Computed values

Within HSE06, the Si–Sc complex (Si_Hf–Sc_Hf) in monoclinic hafnium oxide in P2_1/c, #14 (q = 0, S = 1/2, approximately C1 symmetry) (remark: a lower, rearranged state exists) is found to have a net spin on all the Hf atoms of -0.02 electrons, a net spin on all the O atoms of 1.02 electrons, a net spin on all the Sc atoms of 0.00 electrons and a net spin on all the Si atoms of 0.00 electrons.
Within PBE0-D3(BJ)/SMD//B3LYP-D4, the aqueous scission of the yttrium–oxygen bond in Y(OH)F(H2O)-OY(OH)2(H2O) (a molecular model for Y2O3) by HF in the presence of H3O⁺ (explicit solvation by 3 extra waters, 1 molar etchant in preassociated form, bond from metal to entering group formed first) (remark: this method missed its lab check; the change with temperature is unreliable; the metal has fewer neighbors than in many solids, so may react far more easily than its film; the metal may hold too few waters; ωB97M-V's barriers on metals are below measured ones; forms with a further bridge, which can be much lower, were left out) is found to have a log10 of the Eyring rate per bond in s⁻¹ (80 °C, 1 mol/L of preassociated etchant) of 7.5.
Within PBEsol, wurtzite GaN with Zn on 37.5% of the cation sites and Mo on 12.5% of the cation sites (stress-free, one quasi-random Ga24Zn18Mo6N48 cell, lowest unconstrained path found for polarization reversal in 48 formula units) (remark: not checked against measurements; a structure wasn't relaxed in its final electronic state; a structure has almost no gap, so the k-mesh may be too coarse; sensitive to the k-mesh or electronic state) is found to have a switching barrier of 74.4 meV per formula unit.
Within PBEsol, the band of the O-H stretch of hydrogen-bonded OH bonded to Si (mixed with the O-H stretch of hydrogen-bonded OH bonded to Hf and Si; one mode per cell) at the reacting site after the step O-HfI3* + H2O → O-HfI2(OH)* + HI (earlier: HfI4 binds at O-H and loses I as HI) on α-cristobalite SiO2(101) with a single-silanol density of 4.9 nm⁻² (slab model with a cell area of 1.6 nm²) (remark: not checked against measurements; the product may have lower forms; rough, from few k-points) is found to have an infrared intensity (per cell, summed over both in-plane directions) of 210 km/mol.
Within LDA, antipolar o-ZrO2 (Pbca) with uncompensated V_O on 3.12% of O sites (coherent with the polar phase's (111) plane at +2% biaxial strain, in its own energetically preferred orientation, Zr32O62 simulation cell) (remark: not checked against measurements) is found to have an energy relative to the polar Pca21 film of -5.5 meV per formula unit.
Within dielectric-dependent r²SCAN hybrid on r²SCAN geometries, boron interstitial at the 90° Shockley partial in Ge (germanium) in Fd-3m, #227 (Burgers vector 1/6⟨112⟩, line along ⟨110⟩, glide plane (111), core structure: glide set, with the double-period reconstruction, one defect per 16.1 Å of line) (remark: the same calculation in r2SCAN missed its lab check in Si; the core shifts or is rebuilt, so it depends on the defects' spacing; an electronic state is unsure) is found to have a binding energy to the dislocation (positive if they attract, Fermi level at mid-gap, charge -1 at the core and +1 in the bulk) of 2.48 eV.
Sr on Hf's site next to W on Hf's site in HfZrO4 in Pc (an ordered alloy, in its lowest form at each charge) was studied in r²SCAN (remark: the supercell may bias an open shell's anisotropy; not checked against measurements), where its slope of the formation energy with tensile biaxial strain in the (001) plane (charge -1, Fermi level at the valence band top) equals -162 meV/% and its slope of the formation energy with tensile strain under uniaxial stress along [100] (charge -1, Fermi level at the valence band top) equals -23 meV/%.
Be-doped InSb (F-43m, 9.0×10²⁰ cm⁻³, 6.25% of In sites substituted) (regular array of uncharged dopant atoms, r2SCAN+rVV10-optimized cell of the undoped host, spin-orbit effects omitted) was studied in TASK on r²SCAN geometries (remark: not checked against measurements), where its Fermi level below the valence band edge equals 0.313 eV and its Fermi level below the conduction band edge equals 0.781 eV.
Within PBEsol on r²SCAN+rVV10 geometries, a shorted capacitor of tetragonal (P4mm) PbTiO3 (001) between Ni-ended NiAl(001) electrodes (16 cation planes thick, ending in TiO2 below and PbO above, CsCl-type NiAl strained to fit the film, abrupt single-domain model) (remark: not checked against measurements; carriers spilled into the film in r2SCAN+rVV10, so barriers and fields reflect a pinned band edge, not the interface) is found to have a difference between the polarities in the two interfaces' mean electron barrier (polarized up minus down) of 0.41 eV.
the surface reaction of adsorbed AlH(CH3)2Cl with adsorbed Cu, giving adsorbed Al(CH3)2Cl and CuH, on the mixed Al/Cu-terminated (101) face of θ-CuAl2 was studied in RPBE//rev-vdW-DF2 (remark: this method puts whole depositions too far uphill; a bond is so stretched that an adsorbate may be little more than its pieces), where its reaction energy (each species adsorbed separately) equals -0.01 eV.
Within r²SCAN + T-matrix and Boltzmann transport, W replacing Ge (W_Ge) in rutile germanium dioxide in P4_2/mnm, #136 (q = +2, n_def = 1 × 10²⁰ cm⁻³, no scattering by free carriers) (remark: this method missed its lab check on dopants that give free carriers; the defect's scattering is probably a little low) is found to have a lattice thermal conductivity at 300 K (perpendicular to c) of 29.5 W/(m K) and a lattice thermal conductivity at 300 K (along c) of 48.1 W/(m K).
the reaction Ru(acac)3* → Ru(acac)2* + acac* on Ru(10-15) precovered with 5.9 CO per nm² (1.69 nm² cell, acac: acetylacetonate) was studied in harmonic transition-state theory on rev-vdW-DF2 (remark: this method missed its lab check on clean surfaces' barriers; any barrier to entering the layer is left out; may be too fast, as any rise to the separated fragments isn't counted), where its log10 of the reaction probability per collision from the gas (300 °C, if the layer doesn't block it) equals 0.0.
An O atom (bonded to 2 In and 1 Ga; to 2 In and 2 Ga without the defect; 3.49 Å from the defect) at an O vacancy (charge +2; the missing O was bonded to 1 In and 2 Ga; nearest metals Ga at 2.1 Å, In at 2.2 Å, Ga at 2.6 Å, Ga at 2.8 Å and In at 3.6 Å) in amorphous In-Ga oxide (In:Ga = 2:1) was studied in r²SCAN (remark: not checked against measurements; a learned potential made the glass; includes a lasting rearrangement of the glass; without the cell's charged background, about 0.2 eV higher per unit of positive charge; with the core hole its sign may differ), where its initial-state O 1s binding-energy shift (relative to its element's mean in the defect-free film) equals -0.37 eV and its initial-state O 1s binding-energy shift (relative to the same atom without the defect) equals -0.75 eV.
Within r²SCAN+rVV10, the reaction SiH2Cl* → SiH2* + Cl* (decomposition of an adsorbed fragment; the group's Cl moves to a surface Si atom that is three or more bonds from its site, and its Si atom bonds to a surface Si atom that is two bonds from its site) at the two atoms of one dimer (Si-SiH2Cl and Si-Cl) on otherwise clean silicon (001)-2×1 surface with one germanium atom just beneath the site (2.36 nm² simulation cell) (remark: not checked against measurements; a state with two lone dangling bonds may have a lower, spin-polarized form; the reference surface relaxed to a lower form) is found to have a reaction energy of -0.62 eV.
A Cl atom (in Cl3Ti; bonded to Ti, and to Ir of the surface; one of 2 alike) of the adsorbed product of the step TiCl4 → TiCl3* + Cl* on clean Ir(111) surface (surface coverage 0.98 nm⁻²) was studied in PBEsol ΔSCF on r²SCAN+rVV10 geometries (remark: its lab check passed, but had no case like this; the product may have lower forms), where its core-level Cl 2p3/2 binding energy (from the Fermi level, calibrated to one measured line) equals 198.65 eV.
the aqueous cleavage of the Si-Si bond of Si(SiH3)F2-SiH3 (a cluster model of silicon) by OH⁻ (6 further explicit waters, etchant at 1 mol/L, associative path) was studied in ωB97M-V/SMD//B3LYP-D4 (remark: this method missed its lab check; the vibrations don't confirm a saddle), where its electronic energy of the second transition state relative to the separated reactants (Si-Si breaks) equals -78.2 kJ/mol.
Within HSE06, Zn replacing Al (Zn_Al) in corundum (alumina) (total magnetic moment 1 μB for q = 0 and 0 μB for q = -1) (remark: the carrier changes its orbital on the way; such barriers missed their lab check, and real ones can be far lower) is found to have a Marcus capture barrier (hole capture at charge -1) of 0.01 eV.
HF2⁻-induced rupture of the Si–Si bond in the model silicon cluster SiH3-SiH3 in water (4 added explicit waters, c(etchant) = 1 mol/L, along the associative path) was studied in ωB97M-V/SMD//B3LYP-D4 (remark: this method missed its lab check), where its Gibbs energy of the reactant complex relative to the separated reactants (25 °C) equals 27.9 kJ/mol, its Gibbs energy of the first transition state relative to the separated reactants (Si-F forms, 25 °C) equals 70.8 kJ/mol, its Gibbs energy of the first intermediate relative to the separated reactants (adduct, 25 °C) equals 60.6 kJ/mol, its Gibbs energy of the second intermediate relative to the separated reactants (with the bond broken and a new group on the center, 25 °C) equals 86.9 kJ/mol, its Gibbs energy of the third transition state relative to the separated reactants (2 H transfers, 25 °C) equals 97.0 kJ/mol and its Gibbs energy of the product complex relative to the separated reactants (25 °C) equals -78.9 kJ/mol.
heavily Mg-doped 4H-SiC (P6_3mc) with 6.25% substitution on the C sublattice (3.0×10²¹ cm⁻³) (periodic array of neutral dopants, site beside 4 Si (quasi-cubic), at the undoped r2SCAN lattice, site symmetry 1, no spin-orbit coupling) was studied in TASK on r²SCAN geometries (remark: not checked against measurements; the structure may be peculiar to so small a cell; another form is close in energy, and other methods may prefer it), where its calculated mean energy of the lowest impurity band in the gap (above the valence band edge) equals 1.10 eV, its calculated bottom of the lowest impurity band in the gap (above the valence band edge) equals 0.53 eV, its calculated top of the lowest impurity band in the gap (above the valence band edge) equals 1.54 eV, its filling of the lowest impurity band in the gap equals 100 %, its share on Mg of the lowest impurity band in the gap equals 5 % and its share on Mg's neighbors of the lowest impurity band in the gap equals 50 %.
Within r²SCAN ΔSCF on r²SCAN+rVV10 geometries, an N atom (in C2H6N; bonded to 2 C, and to 2 Cu of the surface) of the adsorbed product of the step SiMe3(NMe2) → SiMe3* + NMe2* on clean Cu(110) surface (surface coverage 0.93 nm⁻²) (remark: not checked against measurements; the product may have lower forms) is found to have a core-level N 1s binding-energy shift (relative to N bonded to 2 C and Si in gaseous SiMe3(NMe2), after adding the adsorbate-free surface's work function) of -1.58 eV, an initial-state part of the N 1s shift (relative to N bonded to 2 C and Si in gaseous SiMe3(NMe2), after adding the adsorbate-free surface's work function) of 1.41 eV and a final-state (screening) part of the N 1s shift (relative to N bonded to 2 C and Si in gaseous SiMe3(NMe2), after adding the adsorbate-free surface's work function) of -2.99 eV.
An O atom (bonded to 1 In, 1 Ga and 2 Zn; 3.47 Å from the defect) (the higher in shift of 2 such) at an O vacancy with one H 3.6 Å away (charge -1; as H on metal; the missing O was bonded to 4 Zn; the metals nearest to the vacant site are Zn at 1.6 Å, In at 1.6 Å, Zn at 1.9 Å, Zn at 3.3 Å and Zn at 3.5 Å) in amorphous phase of In-Ga-Zn-O with 1:3:6 cation stoichiometry was studied in r²SCAN (remark: not checked against measurements; a learned potential made the glass; metals trap two of the electrons, and in HSE06 such forms are almost never as stable as charge +1; without the cell's charged background, about 0.2 eV higher per unit of positive charge; with the core hole its sign may differ), where its initial-state O 1s binding-energy shift (relative to its element's mean in the defect-free film) equals 0.28 eV and its initial-state O 1s binding-energy shift (relative to the same atom without the defect) equals 0.14 eV.
The reaction B-N + HBr → B-Br + H-N of one molecule with one B-N bond in sp²-bonded amorphous BN (single reaction site chosen for low E_product, 1.48 Å bond, first shell of attacked B: 3 N, of leaving N: 3 B, θ at N = 102° and 143° relative to the bond) was studied in r²SCAN on r²SCAN+rVV10 geometries (remark: the same calculation in r2SCAN+rVV10 missed its lab check on reaction energies; the glass is a bond-switching model; other bonds change too; the molecule splits at another bond first), where its reaction energy (from the free gas and the empty glass, negative if favourable) equals -1.65 eV.
the gas-phase dissociative ionization e⁻ + Sc(OH)(OEt)2 → Sc(OH)(OEt)⁺ + OEt + 2 e⁻ was studied in CCSD(T)//ωB97X-D3(BJ) (remark: not checked against measurements; a structure keeps a stray imaginary mode), where its thermochemical threshold energy at 0 K equals 10.89 eV.
Within LAK on r²SCAN geometries, an H atom (of a hydroxyl; nearest O at 0.979 and 2.08 Å; its O has Ga at 1.96 Å (which has 5 O), In at 2.18 Å (6 O), In at 2.60 Å (4 O)) at interstitial H (charge -1; as a hydroxyl; nearest metals Ga at 2.5 Å, In at 2.7 Å, Ga at 3.1 Å, In at 3.2 Å and Ga at 3.2 Å) in a-InGaO (In:Ga = 1:2) (remark: such values missed their lab check, which had only other elements; a learned potential made the glass; the structure isn't a minimum in HSE06; metals trap two of the electrons, and in HSE06 such forms are almost never as stable as charge +1; includes a lasting rearrangement of the glass) is found to have a quadrupole coupling C_Q of ²H of 0.255 MHz and a field-gradient asymmetry η of 0.07.
Within rev-vdW-DF2, the reaction Zr(CH3)Cl3* + H* → ZrCl3* + CH4* on Al-terminated D023-ZrAl3(110) is found to have a Zr-C distance in the transition state (breaking bond) of 2.43 Å, a C-H distance in the transition state (forming bond) of 1.47 Å, a magnitude of the transition state's imaginary frequency (rigid slab) of 1004 cm-1, a net Bader charge on the adsorbate in the transition state of -1.39 e and a zero-point correction to the forward barrier of 0.00 eV.
Within binary-encounter-Bethe (BEB) theory on G0W0 levels//ωB97X-D3(BJ), gaseous SnCl (name: tin monochloride) (remark: not checked against measurements) is found to have a total electron-impact ionization cross section at 50 eV of 8.59 Å², a total electron-impact ionization cross section at 70 eV of 8.38 Å², a total electron-impact ionization cross section at 100 eV of 7.61 Å², a total electron-impact ionization cross section at 200 eV of 5.49 Å², a total electron-impact ionization cross section at 500 eV of 2.99 Å² and a total electron-impact ionization cross section at 1000 eV of 1.76 Å².
Within HSE06, B replacing Ga (B_Ga) in wurtzite gallium nitride is found to have a distance from the B atom to its nearest neighbour, N (charge +1) of 1.52 Å and a displacement of the B atom from the lattice site (charge +1) of 0.50 Å.
GaN (P63mc) with Zr on 1.39% of the Ga sites (6.1×10²⁰ cm⁻³) (periodic array of neutral dopants, at the undoped r2SCAN lattice, no spin-orbit coupling) was studied in LAK on r²SCAN geometries (remark: not checked against measurements), where its shift on doping of the lowest level into which the valence band edge splits equals -0.372 eV, its spectral weight of the lowest level into which the valence band edge splits equals 8 %, its shift on doping of the second-lowest level into which the valence band edge splits equals -0.015 eV and its spectral weight of the second-lowest level into which the valence band edge splits equals 89 %.
the gas-phase DEA channel MoCl5(thf) + e⁻ → MoCl5⁻ + THF (thf: tetrahydrofuran) was studied in PBE0-D3(BJ)//ωB97X-D3(BJ) (remark: not checked against measurements), where its thermochemical threshold energy at 0 K equals -3.26 eV.
Within PBEsol ΔSCF on r²SCAN+rVV10 geometries, a surface Mo atom (bonded to H and 10 Mo, and to Si of the adsorbate; level with the adsorbate-free surface's top heavy atom; one of 2 alike) beside intact adsorbed SiH3 on clean Mo(110) surface (surface coverage 0.89 nm⁻²) (remark: its lab check passed, but had no case like this; at best metastable, as a reacted form is lower) is found to have a core-level Mo 3d5/2 binding energy (from the Fermi level, calibrated to one measured line) of 227.65 eV and a core-level Mo 3d5/2 binding-energy shift (relative to the substrate's own line) of -0.25 eV.
Within DD-PBE0, F on O's site in amorphous In-Zn oxide (In:Zn = 1:1) (at an O site originally bonded to Zn at 1.87 Å, Zn at 1.95 Å, In at 2.03 Å) (remark: a learned potential made the glass; not checked against measurements; one site in one model) is found to have a Fermi level, counted upwards from the conduction band minimum, at which the ion takes two electrons and parts into a neutral O vacancy and a distant ion (charge +1) of -0.02 eV.
the N dopant at the O site of amorphous In-Ga-O with cation ratio In:Ga = 1:5 was studied in HISS (remark: a learned potential made the glass; not checked against measurements, and a related check on crystals missed), where its standard deviation over sites of the transition level (+1/-1) equals 0.37 eV and its standard deviation over sites of the transition level above valence band (+1/-1) equals 0.32 eV.